## ordered MgTe$_{0.75}$Se$_{0.25}$ in #215
DFT-HSE06 results
calculated band gap: 3.00 eV

## Ba$_{7}$O$_{32}$Sn$_{12}$Sr in #8
r2SCANh results
calculated band gap: 3.71 eV

## Ba$_{2}$O$_{4}$Zr in #55
DFT-r2SCAN results
calculated band gap: 3.50 eV

## PbCu2CdSe3S in Cm
DFT-r2SCAN results
calculated band gap: 0.00 eV